Calculations on an O atom (bonded to H and C, and to Al of the surface) of intact adsorbed MeOH on bare (0001) surface of α-Al2O3 (coverage = 0.73/nm2) with HSE06 ΔSCF on r²SCAN+rVV10 geometries (remark: not checked against measurements) yield an O 1s XPS chemical shift referenced to gaseous methanol (O bonded to H and C) of 1.22 eV.
With r²SCAN, we obtain for Sb_Rh at the (111) intrinsic stacking fault in cubic elemental rhodium (Fm-3m) (remark: not checked against measurements) an E_seg at the site nearest the fault plane, negative for binding of -0.099 eV.
With rev-vdW-DF2, we obtain for an adlayer of acac on Sc/Si-terminated ScSi(010) (axes c < a < b) (1.6 nm² cell, acac: acetylacetonate) a Φ at 0.6 adsorbates per nm² of 3.10 eV, a Δq_Bader per adsorbate (mean, negative for electron gain) at 0.6 nm⁻² of -1.31 e, a Φ at 2.5 adsorbates per nm² of 2.79 eV, a Δq_Bader per adsorbate (mean, negative for electron gain) at 2.5 nm⁻² of -0.93 e, a Φ at 3.1 adsorbates per nm² of 2.60 eV and a Δq_Bader per adsorbate (mean, negative for electron gain) at 3.1 nm⁻² of -0.86 e.
Calculations on the ligand transfer F* + Hacac → acac* + HF, which hands acac to a top Mg atom (originally bonded to 5 F) on MgF2 (110) (in-plane supercell area: 1.58 nm2) with r²SCAN+rVV10 (remark: not checked against measurements) yield an adsorption energy before reaction (negative if bound) of -1.92 eV, a reaction energy with products still adsorbed, relative to the separated reactants of 0.20 eV and a reaction energy from the separated reactants to the separated products, in the surface's lowest form found of -0.35 eV.
With GGA-PBEsol, we obtain for the band of the twist of NH2 bonded to Hf and Si (the higher in wavenumber of 2 such; one mode per cell) at the reacting site after the step N-H* + HfCl4 → N-HfCl3* + HCl on SiO2(101) (α-cristobalite, 4.9 NH2/nm²) (slab model with a cell area of 1.6 nm²) (remark: not checked against measurements; one of several forms of this termination; the product may have lower forms; rough, from few k-points) a sum of the two in-plane components of the infrared intensity per cell of 100 km/mol.
With scalar-relativistic r²SCAN, we obtain for an isolated Be⁰–La⁰ atom pair (lowest state identified, spin-unrestricted SCF) an expectation value of S² at a separation of 1.5 Å of 0.78, an expectation value of S² at a separation of 1.6 Å of 0.79, an expectation value of S² at a separation of 1.8 Å of 1.09, an expectation value of S² at a separation of 2 Å of 3.99, an expectation value of S² at a separation of 2.2 Å of 3.98 and an expectation value of S² at a separation of 2.4 Å of 3.91.
Calculations on the reaction Ru(EtCp)2 → Ru(EtCp)* + EtCp* (Ru(EtCp)2 = bis(ethylcyclopentadienyl)ruthenium) on pristine TiN(100) (1.16 nm² periodic slab model) with r²SCAN+rVV10 (remark: this method missed its lab check on barriers; a structure isn't fully relaxed; its electronic state is in doubt) yield an activation barrier relative to the adsorbed state of 2.19 eV.
With HSE06, we obtain for an unsaturated bond on a Ge atom bonded to three other Ge atoms, close to the interface of GeO2 on Ge(001), model 2 (at a depth of 2.3 Å in the Ge from interface 1) (remark: one site in one model; this method missed its lab check) an isotropic HFCC (73Ge) of the atom with the largest spin population, charge state 0 of -139.3 MHz.
With optB88-vdW//rev-vdW-DF2, we obtain for the surface reaction SiH2OC(CH3)(CHC(CH3)(O))_ads → acac_ads + SiH2_ads on Ru(10-15) (acac: acetylacetonate) (remark: not checked against measurements) an energy change of the surface reaction, each species adsorbed on its own of -0.10 eV.
With HSE06, we obtain for In on Sn's site in rutile SnO2 (P42/mnm) (in its lowest form at each charge) (remark: not checked against measurements) a (+/0) thermodynamic transition level above the valence band edge of 0.28 eV, a dε(+1/0)/dP, referenced to the VBM of -7 meV/GPa and a pressure dependence of the (+1/0) level depth below EC, d(EC − ET)/dP of 62 meV/GPa.
Calculations on a pair made of an O-site vacancy and an O-site vacancy in α-tin(II) oxide (P4/nmm) (defect charge of 0) with r²SCAN (remark: the vacancy's electrons may be shared out unevenly) yield an average partial charge from Bader analysis of 2 tin atoms 1.6 Å away from the defect center of 0.48 e, a q_Bader(O) for one atom 2.9 Å from the defect center of -1.31 e, an average partial charge from Bader analysis of 3 oxygen atoms 3.0 Å away from the defect center of -1.31 e, an average partial charge from Bader analysis of 4 tin atoms 3.2 Å away from the defect center of 1.08 e, an average partial charge from Bader analysis of 2 oxygen atoms 4.0 Å away from the defect center of -1.32 e and an average partial charge from Bader analysis of 2 oxygen atoms 4.8 Å away from the defect center of -1.31 e.
With rev-vdW-DF2, we obtain for an adlayer of CH2CHCH2 on Pt(111) (1.29 nm² cell) an integral formation energy per adsorbate at 5.4 nm⁻², CH4(g)/H2(g) references of 2.47 eV and an integral formation energy per adsorbate at 6.2 nm⁻², CH4(g)/H2(g) references of 2.80 eV.